Calculations on MoOCl3 adsorbed on Mo(110) precovered with 10.7 NH per nm² (1.12 nm² cell) with rev-vdW-DF2 (remark: the layer rearranges into a higher form than its reference, and a lower one may exist; it may split as it lands) yield a nearest-neighbor distance from adsorbate Mo to surface Mo of 2.59 Å, a nearest-neighbour Cl_ads–Mo_surf distance of 2.60 Å, a nearest-neighbour O_ads–Mo_surf distance of 2.02 Å, a largest Mo-Cl bond length inside the adsorbate of 2.58 Å and a r(Mo–O) within the adsorbate of 2.06 Å.

Calculations on MoO2Cl2 adsorbed on Si-terminated tetragonal MoSi2(112) precovered with 7.3 H per nm² (1.24 nm² cell) with rev-vdW-DF2 (remark: the surface itself rearranges; the layer rearranges into a higher form than its reference, and a lower one may exist; an adsorbed state may be short-lived; it may split as it lands) yield a nearest-neighbor distance from adsorbate Mo to surface Mo of 3.18 Å, a nearest-neighbour Cl_ads–Si_surf distance of 2.21 Å, a nearest-neighbour O_ads–Mo_surf distance of 2.19 Å and a largest Mo-Cl bond length inside the adsorbate of 2.64 Å.